compound & symmetry & system & theory & remark & result \\
\hline
Co & Fm$\bar{3}$m & foreign Al atom on the (111) crystal face, unreconstructed vicinal (332) surface, close-packed B-type steps (triangular microfacet), terrace width 11.3 Å, one Al per 7.3 Å of step length, relative to Al substituting for a surface Co atom at the terrace center & RPBE on rescaled PBEsol geometries & not checked against measurements & E$_{site}$ (solute replacing Co at the step edge) -0.05 eV; site energy for substitution of a top-layer Co atom at the foot of the step 0.34 eV; site energy of the solute adsorbed at the step, with a bulk reservoir for the extra cobalt atom 0.42 eV; E$_{site}$ (solute adatom on the terrace, μ_Co = E$_{bulk}$ per atom) 1.08 eV \\
gaseous ZnEt(OEt) & - & name: ethoxo(ethyl)zinc & binary-encounter-Bethe (BEB) theory on Hartree-Fock orbitals with an ωB97M-V threshold & this method missed its lab check & maximum of the total ionization cross section σ$_{ion}$(E) for electron collisions 15.2 Å² \\
the gas-phase dissociation NiMe2(cod)⁺ (rearranged) → NiMe2⁺ + cod & - & cod: 1,5-cyclooctadiene & ωB97M-V//ωB97X-D3(BJ) & not checked against measurements & E$_{diss}$ at 0 K 4.13 eV \\
loss of one O atom from adsorbed HCOOH to the Ru(10$\bar{1}$5) surface, leaving CHOH* and O*, at a C$_{2}$H$_{5}$ precoverage of 5.9 per nm² & - & slab area 1.35 × 10⁻¹⁴ cm² per cell & harmonic transition-state theory on RPBE//rev-vdW-DF2 & the layer has a lower arrangement that the search missed; the layer rearranges into a higher form than its reference, and a lower one may exist; the search may have missed a lower arrangement of the layer & common logarithm of the reaction probability per surface collision from the gas phase at 300 °C, layer blocking not included -22.8 \\
BN & F$\bar{4}$3m & carbon at the boron position ($\mathrm{C_{B}}$), q = +1, point group T$_{d}$ & DFT (r2SCAN) & - & average C–N bond length over 4 bonds to the defect C 1.507 Å; total spin moment m$_{spin}$ 0 μ_B \\
La_Si point defect near the interface of SiO$_{2}$ on Si$_{3}$N$_{4}$ & - & at a depth of 1.8 Å in amorphous SiO$_{2}$ from interface 2, with 1 N and 3 O nearest neighbors & DFT (r2SCAN) & one site in one model; shallow levels aren't counted & equilibrium charge state over the entire bandgap of amorphous Si$_{3}$N$_{4}$ -1 e \\
RuTi intermetallic & Pm$\bar{3}$m & vacancy-assisted silver migration, on the Ti sublattice, in a pair with one Ti vacancy & PBEsol on r2SCAN geometries & the same calculation in r2SCAN missed its lab check; may not be converged with the cell's size; an upper bound & E$_{a}$ for diffusion at constant c$_{v}$ 3.05 eV \\
OH-modified Si(111) with one Si–OH bond at every surface Si atom & - & band of the torsion of OH bonded to Si (mixed with the motion of the slab's own bonds; 5 modes per cell) at the reacting site before the step O-H* + HfCl4 → O-HfCl3* + HCl, computational cell 1.2 nm² in area & r2SCAN+rVV10 & not checked against measurements; an idealized termination; less sure, as it couples to atoms that were held & absolute IR intensity A per cell (E-field perpendicular to the surface) 0.1 km/mol \\
MgZn3Se4 & P-43m & H on Se's site, an ordered alloy, with the pure elements as reservoirs & hybrid DFT (HSE06) & not checked against measurements & defect formation energy at mid-gap 2.71 eV; stable charge state q at midgap E$_{F}$ 1 e; energy of formation for net charge +1 with the electron chemical potential at the VBM 1.39 eV; energy of formation for net charge -1 with the electron chemical potential at the VBM 5.86 eV \\
hydroxylated ($\bar{1}$11)-oriented monoclinic HfO$_{2}$ surface with 2.3 × 10¹⁴ terminal and 2.3 × 10¹⁴ bridging OH per cm² & - & band of the O-H stretch of OH bonded to Hf (one mode per cell) at the reacting site before the step O-H* + MoOCl4 → O-MoOCl3* + HCl, computational cell 1.3 nm² in area & DFT (PBEsol) & such values missed their lab check in r2SCAN+rVV10; other bonds also changed, which the equation doesn't show & harmonic frequency ω 3704 cm⁻¹ \\
amorphous indium zinc oxide with an atomic In:Zn ratio of 5:1 & - & In atom (bonded to 5 O; 2.26 Å from the defect) at an O vacancy with one H 4.1 Å away (charge +1; as H on metal; the missing O was bonded to 4 In; the metals nearest to the vacant site are In at 2.2 Å, In at 2.3 Å, In at 2.5 Å, In at 2.7 Å and Zn at 2.9 Å) & HSE06 on r2SCAN geometries & such values missed their lab check, which had only other elements; a learned potential made the glass & ¹¹⁵In quadrupolar coupling constant C_Q -208 MHz \\
(100)-oriented Si$_{0.5}$Ge$_{0.5}$ with a bare surface (tilted dimers, p(2×2) superstructure) & - & W atom (in F5W; bonded to 5 F, and to 2 Ge of the surface) of reacted WF6 (split into F5W (on Ge and Si) and F (on Si)), areal coverage of 0.82 per square nanometer & r2SCAN ΔSCF on r2SCAN+rVV10 geometries & not checked against measurements; one random arrangement of the alloy; other products may be lower; less sure for a transition metal in a compound & W 4f7/2 XPS shift due to initial-state effects, relative to W with 6 bonded F neighbors in WF$_{6}$ vapor -2.02 eV \\